When full-Heusler TiFe2Ge (Fm-3m) is calculated with DFT-PBEsol, the computed smallest direct band-gap energy Eg,dir is 0.15 eV. When MgPb4S5 (R-3m) is calculated with r²SCAN+rVV10, the magnetic moment per atom is 0.00 μB per atom. We ran DFT (r2SCAN) on MnSi3P5 (P1) and found that its low-frequency dielectric constant is 21.9. When BSCl (P6_3mc) is calculated with r²SCAN+rVV10, the ρ is 2.60 g cm⁻³, the energy above the convex hull of competing phases is 47 meV/atom and the cohesive energy is 4.30 eV atom⁻¹. We ran DFT (r2SCAN) on Fe2KAs2 (I4/mmm) and found that its rigidity modulus is 23 GPa and its Young's modulus E is 57 GPa. We ran r²SCAN+rVV10 on VCu3SeS3 (Pmn2_1) and found that its magnetic moment per atom is 0.00 μB per atom. We ran DFT (r2SCAN) on Pt6TaHf2 (P4/mmm) and found that its rigidity modulus is 108 GPa and its Young's modulus E is 283 GPa. We ran DFT-PBEsol on YGe2 (I41/amd) and found that its magnetic moment per atom is 0.00 μB per atom.